Simulation summary

1. tin-doped 2H-MoTe2 (P63/mmc) at a doping level of 5.4×10²⁰ atoms/cm³ (4.17% Mo-site substitution), bulk layered crystal, periodic array of neutral dopants, at the undoped r2SCAN+rVV10 lattice, no spin-orbit coupling: TASK on r2SCAN+rVV10 geometries (remark: not checked against measurements; the valence band edge is ill-defined) calculated mean in-gap impurity-band position ⟨EIB⟩ − E_VBM (majority spin) 0.75 eV, calculated E_min − E_VBM for the majority-spin impurity band in the gap 0.58 eV, calculated in-gap impurity band (IB) upper edge for majority spin (VBM = 0) 0.82 eV, proportion of majority-spin in-gap impurity band states occupied by electrons 0.0 %, proportion of the impurity-induced majority-spin gap states residing on tin 0.0 %, contribution of the atoms neighboring Sn to the majority-spin in-gap impurity band 2 %
2. P63mc GaN containing 1.2×10²¹ cm⁻³ of Pb_Ga substitutional defects (2.78% of Ga sites), periodic array of neutral dopants, at the undoped r2SCAN lattice, no spin-orbit coupling: TASK on r2SCAN geometries (remark: not checked against measurements) calculated mean in-gap impurity-band position ⟨EIB⟩ − E_VBM (majority spin) 2.19 eV, calculated E_min − E_VBM for the majority-spin impurity band in the gap 1.86 eV, calculated in-gap impurity band (IB) upper edge for majority spin (VBM = 0) 2.26 eV, proportion of majority-spin in-gap impurity band states occupied by electrons 100 %, proportion of the impurity-induced majority-spin gap states residing on lead 32 %, contribution of the atoms neighboring Pb to the majority-spin in-gap impurity band 53 %
3. 3C-SiC (F-43m) with Zn on 1.56% of the Si sites (7.6×10²⁰ cm⁻³), periodic array of neutral dopants, at the undoped r2SCAN lattice, no spin-orbit coupling: TASK on r2SCAN geometries (remark: not checked against measurements; the valence band edge is ill-defined) calculated mean in-gap impurity-band position ⟨EIB⟩ − E_VBM (majority spin) 0.07 eV, calculated E_min − E_VBM for the majority-spin impurity band in the gap 0.00 eV, calculated in-gap impurity band (IB) upper edge for majority spin (VBM = 0) 0.14 eV, proportion of majority-spin in-gap impurity band states occupied by electrons 100 %, proportion of the impurity-induced majority-spin gap states residing on zinc 9 %, contribution of the atoms neighboring Zn to the majority-spin in-gap impurity band 26 %
4. β-Ga2O3 (C2/m) with Pb on 1.67% of the Ga sites (6.3×10²⁰ cm⁻³), periodic array of neutral dopants, site beside 6 O, at the undoped r2SCAN lattice, site symmetry m, no spin-orbit coupling: LAK on r2SCAN geometries (remark: not checked against measurements; another form is close in energy, and other methods may prefer it) calculated mean in-gap impurity-band position ⟨EIB⟩ − E_VBM (majority spin) 2.16 eV, calculated E_min − E_VBM for the majority-spin impurity band in the gap 2.06 eV, calculated in-gap impurity band (IB) upper edge for majority spin (VBM = 0) 2.18 eV, proportion of majority-spin in-gap impurity band states occupied by electrons 100 %, proportion of the impurity-induced majority-spin gap states residing on lead 38 %, contribution of the atoms neighboring Pb to the majority-spin in-gap impurity band 50 %
5. 4H-SiC:Cd (P63mc, 1.56% of C sites, [Cd] = 7.6×10²⁰ cm⁻³), periodic array of neutral dopants, site beside 4 Si (hexagonal), at the undoped r2SCAN lattice, site symmetry 3m, no spin-orbit coupling: TASK on r2SCAN geometries (remark: not checked against measurements) calculated mean in-gap impurity-band position ⟨EIB⟩ − E_VBM (majority spin) 1.75 eV, calculated E_min − E_VBM for the majority-spin impurity band in the gap 1.52 eV, calculated in-gap impurity band (IB) upper edge for majority spin (VBM = 0) 2.04 eV, proportion of majority-spin in-gap impurity band states occupied by electrons 100 %, proportion of the impurity-induced majority-spin gap states residing on cadmium 30 %, contribution of the atoms neighboring Cd to the majority-spin in-gap impurity band 27 %